DFT results

PBE predicts that cubic SrTiO₃ (Pm3̄m) (remark: the highest polar mode's) has a TO phonon wavenumber at the Brillouin zone centre of 509 1/cm.

r2SCAN+D3 predicts that pyrochlore La₂Hf₂O₇ (Fd3̄m) (remark: the highest polar mode's) has a TO phonon wavenumber at the Brillouin zone centre of 501 1/cm.